First-principles data

Compound  Space group  Case  Method  Remark  Result
diamond cubic Si  Fd-3m  Pt on Si's site next to interstitial F, in its lowest form at each charge  DFT-HSE06  -  relaxation volume (charge +1, Fermi level at the valence band top) 7.1 Å³; relaxation volume (charge +1, Fermi level at the conduction band bottom) 4.3 Å³; slope of the formation energy with tensile biaxial strain in the (001) plane (charge +1, Fermi level at the valence band top) -55 meV/%; slope of the formation energy with tensile strain under uniaxial stress along [110] (charge +1, Fermi level at the valence band top, minimum over orientations) -84 meV/%; slope of the formation energy with tensile strain under uniaxial stress along [110] (charge +1, Fermi level at the valence band top, maximum over orientations) 33 meV/%
Sb grain-boundary diffusion in fcc Rh along the Σ5 (210)[001] symmetric tilt boundary  -  -  DFT-r2SCAN  this method missed its lab check  activation energy including any defect formation (along [001]) 1.98 eV; activation energy including any defect formation (along [1-20]) 2.58 eV; activation energy in the easiest direction minus the bulk's -1.38 eV; activation energy in the easiest direction minus the bulk's, plus the segregation energy -2.13 eV
amorphous In-Ga-Zn-O (In:Ga:Zn = 2:3:1)  -  O atom (bonded to 2 Ga and 1 Zn; to 2 Ga and 2 Zn without the defect; 2.36 Å from the defect) at an O vacancy (charge 0; the missing O was bonded to 1 In and 2 Ga; nearest metals In at 1.3 Å, Ga at 1.8 Å, Ga at 2.4 Å, In at 3.3 Å and Zn at 3.5 Å)  HSE06 on r2SCAN geometries  such values missed their lab check; a learned potential made the glass  quadrupole coupling C_Q of ¹⁷O 4.98 MHz
surface reaction Si₂H₆(ads) → SiH₃SiH₂(ads) + H(ads) on Co/Si-terminated CoSi(100) initially covered with CH₂CHCH₂ at 3.4 per nm²  -  in-plane cell area 1.17 nm²  r2SCAN+rVV10//rev-vdW-DF2  the same calculation in rev-vdW-DF2 missed its lab check on clean surfaces' barriers; the layer rearranges into a higher form than its reference, and a lower one may exist; an adsorbed state may be short-lived; it may split as it lands; the slab's lower magnetic state isn't used  activation barrier from the adsorbed reactant 0.09 eV
Rh substituting for one Ir atom at a depth of 3.5 Å in Si-terminated IrSi(011)  -  unit cell with b < a < c  rev-vdW-DF2  this method missed its lab check on pure metals  substitution energy (Rh taken from solid Rh, Ir returned to solid Ir) -0.36 eV
hydroxylated monoclinic ZrO2(-111), with 4.5 bridging OH per nm²  -  N atom (in C6H17HfN2O; bonded to 2 C and Hf) of the adsorbed product of the step O-Hf(NEtMe)3* + H2O → O-Hf(NEtMe)2(OH)* + HNEtMe (earlier: Hf(NEtMe)4 binds at O-H and loses NEtMe as HNEtMe), coverage 0.75 per nm²  HSE06 ΔSCF on r2SCAN+rVV10 geometries  not checked against measurements; the product may have lower forms  core-level N 1s binding-energy shift (relative to N bonded to 2 C and Hf in gaseous Hf(NEtMe)4) -0.54 eV
SnO₂ in non-crystalline form  -  reaction Sn-O + HCl → Sn-Cl + H-O of one molecule with one Sn-O bond, attack at the Sn of one SnO7 unit, 2.22 Å bond taken as typical, leaving O shared by 3 Sn at 113° and 139° to this bond  PBE0-D3(BJ) on r2SCAN+rVV10 geometries  the same calculation in r2SCAN+rVV10 missed its lab check on reaction energies; a learned potential made the glass; other bonds change too; the search is unsure in glasses with a metal; the molecule falls apart with no barrier; the attacked bond doesn't fully break  reaction energy (from the free gas and the empty glass, negative if favourable) 2.08 eV
β-PbF2(111)  -  ligand transfer F* + SiCl2(CH3)2 → Cl* + SiFCl(CH3)2, which hands Cl to a top Pb atom (originally bonded to 7 F), 1.35 nm² cell  r2SCAN+rVV10  this method missed its lab check on barriers; a barrierless path may exist; a lower path may exist; a more strongly bound state lies off this path  overall barrier (largest rise from any state to a later one, desorption included) 0.21 eV
gallium zinc oxide (amorphous, 2 Ga per 1 Zn)  -  Zn atom (bonded to 4 O at 1.90 to 2.15 Å), sample 3, generated by quenching, no defect introduced  LAK on r2SCAN geometries  such values missed their lab check; a learned potential made the glass; the sign means little, as η is near 1  quadrupole coupling C_Q of ⁶⁷Zn 21.4 MHz
gas-phase dissociative ionization e⁻ + Cr(CO)4(PMe3) → Cr(CO)3(PMe3) + CO⁺ + 2 e⁻  -  -  r2SCAN-D4//ωB97X-D3(BJ)  not checked against measurements  thermochemical threshold energy at 0 K 15.82 eV
LiF(100)  -  ligand transfer F* + WCl6 → Cl* + WFCl5, which hands Cl to a top Li atom (originally bonded to 5 F), surface area of 1.18 nm² per cell  rev-vdW-DF2//r2SCAN+rVV10  not checked against measurements  adsorption energy before reaction (negative if bound) -0.33 eV; reaction energy (from the separated reactants to the separated products) 0.17 eV; reaction energy (from the separated reactants to the adsorbed products, before desorption) -0.25 eV; desorption energy of the gaseous product 0.41 eV
(101) surface of α-cristobalite SiO₂ with a single-silanol density of 4.9 nm⁻²  -  N atom (in C8H23N4Ta; bonded to 2 C and Ta) of the adsorbed product of the step O-Ta(NMe2)4* + H → O-Ta(NMe2)3(NMeCH2)* + H2 (earlier: Ta(NMe2)5 binds at O-H and loses NMe2 as HNMe2), surface coverage 0.61 nm⁻²  PBEsol ΔSCF on r2SCAN+rVV10 geometries  not checked against measurements; the product may have lower forms  core-level N 1s binding-energy shift (relative to N bonded to 2 C and Ta in gaseous Ta(NMe2)5, a mean over 5 such atoms) 1.10 eV